HSE06 gives trigonal Mg2SnZn3S3Se3 (P31m, no. 157) (remark: doubtful: the step to a band edge, which was taken from another method's bands, may not hold here) a theoretical largest gap near EF of 1.732 eV and a theoretical energy gap between occupied and unoccupied states of 1.732 eV. PBEsol+D3(BJ) gives orthorhombic ordered In0.5Ga0.5P (100) (Pmn21, no. 31) (8.0 Å slab) an E_vac − E_VBM of 5.26 eV. Experimentally, bulk Sb2Te3 (R-3m) has a band gap of 0.3 eV (300 K). vdW-DF-cx predicts that a 2D form of rhombohedral antimony tritelluride (R-3m, no. 166) (3 layers thick) has a theoretical bandgap of 0.31 eV. PBE gives rhombohedral ordered In0.2Al0.8P0.6As0.4 (R3m, no. 160) a formation energy from the elements of -0.48 eV atom⁻¹. PBEsol gives orthorhombic TiPtGe2 (Pmn21, no. 31) an a-axis length of 3.692 Å, a b-axis lattice constant of 5.608 Å, a unit-cell parameter c of 6.261 Å, a mass per unit volume of 9.945 g/cm^3, an average nearest-neighbor distance ⟨dNN⟩ of 2.559 Å and a minimum distance between any two atoms of 2.555 Å. PBE+D3(BJ) predicts that a 2D form of rhombohedral yttrium sesquiselenide (R-3m, no. 166) (3 layers thick) has an E_vac − E_VBM of 6.45 eV. r2SCAN predicts that tetragonal MgHg2Te3 (100) (I-4m2, no. 119) (9.2 Å slab) has an average nearest-neighbor distance ⟨dNN⟩ of 2.773 Å, a geometric slab thickness excluding atomic radii of 7.537 Å and a minimum distance between any two atoms of 2.747 Å. PBE+D3(BJ) gives a 2D form of monoclinic ordered In0.75Ga0.25Te0.25Se0.75 (Cm, no. 8) (2 layers thick) (remark: doubtful) an EA of 4.66 eV.